{"compound": "Pb2CdTe3", "space_group": "Immm", "method": "r²SCAN", "lattice parameter a [angstrom]": 4.497, "unit cell dimension b [angstrom]": 6.467, "unit-cell parameter c [angstrom]": 13.46}
{"compound": "TiCo4Pt", "space_group": "F-43m", "system": "Ni substituting for Co, 1 in 16", "method": "r²SCAN", "remark": "doubtful", "lattice parameter a [angstrom]": 6.663, "doped-site bond distance d_avg, averaged over the 6 nearest neighbours [angstrom]": 2.372, "relative change in mean atomic volume [%]": -0.102}
{"compound": "ordered PbSe₀.₃₇₅Te₀.₆₂₅", "space_group": "Pmm2", "method": "r²SCAN", "lattice parameter a [angstrom]": 4.527, "unit cell dimension b [angstrom]": 9.053, "unit-cell parameter c [angstrom]": 12.96}
{"compound": "La₂Y₃Pd₂", "space_group": "P1̄", "method": "GGA-PBEsol", "lattice parameter a [angstrom]": 3.684, "unit cell dimension b [angstrom]": 6.544, "unit-cell parameter c [angstrom]": 8.612, "volumetric mass density [g cm⁻³]": 6.662, "avg. NN distance r_NN [angstrom]": 2.927, "mean interatomic distance between palladium and its 7 nearest neighbouring atoms [angstrom]": 2.950}
{"compound": "OsO₂Cl₂", "system": "nanosheet", "method": "GGA-PBEsol", "lattice parameter a [angstrom]": 3.694, "vertical distance between the top and bottom atoms [angstrom]": 4.627}
{"compound": "Mg2CdZnO4", "space_group": "P4/mmm", "method": "r²SCAN", "lattice parameter a [angstrom]": 4.393, "unit-cell parameter c [angstrom]": 8.753}
{"compound": "ordered Cd₀.₂₅Hg₀.₇₅Te", "space_group": "Pmn2₁", "system": "Ag_Hg (site 2 of 2), 1 out of 12", "method": "r²SCAN", "lattice parameter a [angstrom]": 9.226, "unit cell dimension b [angstrom]": 7.991, "unit-cell parameter c [angstrom]": 7.622, "doped-site bond distance d_avg, averaged over the 4 nearest neighbours [angstrom]": 2.771, "relative change in mean atomic volume [%]": -1.045}
{"compound": "Sr₂CaNi₇B₂", "space_group": "C2/m", "system": "Pt_Ni (6-fold site), 1 out of 21", "method": "r²SCAN", "lattice parameter a [angstrom]": 8.998, "unit cell dimension b [angstrom]": 5.192, "unit-cell parameter c [angstrom]": 7.852, "doped-site bond distance d_avg, averaged over the 6 nearest neighbours [angstrom]": 2.732, "relative change in mean atomic volume [%]": 0.963}
{"compound": "La₆PtSe₅", "space_group": "C2/m", "system": "Hf_La (site 1 of 2), 1 out of 18", "method": "r²SCAN", "lattice parameter a [angstrom]": 7.476, "unit cell dimension b [angstrom]": 12.86, "unit-cell parameter c [angstrom]": 7.466, "doped-site bond distance d_avg, averaged over the 6 nearest neighbours [angstrom]": 2.857, "relative change in mean atomic volume [%]": -1.661}
{"compound": "ordered In₀.₄Al₀.₆N", "space_group": "I4̄m2", "system": "P_N (site 3 of 3), 1 out of 25", "method": "r²SCAN", "lattice parameter a [angstrom]": 3.281, "unit-cell parameter c [angstrom]": 23.39, "doped-site bond distance d_avg, averaged over the 4 nearest neighbours [angstrom]": 2.322, "relative change in mean atomic volume [%]": 2.455}
{"compound": "RhNiP", "space_group": "P31m", "system": "As_P (3-fold site), 1 out of 9", "method": "r²SCAN", "lattice parameter a [angstrom]": 5.962, "unit-cell parameter c [angstrom]": 3.500, "doped-site bond distance d_avg, averaged over the 3 nearest neighbours [angstrom]": 2.290, "relative change in mean atomic volume [%]": 1.203}
{"compound": "Mg2CdZnS4", "space_group": "P3m1", "method": "r²SCAN", "lattice parameter a [angstrom]": 3.987, "unit-cell parameter c [angstrom]": 26.19}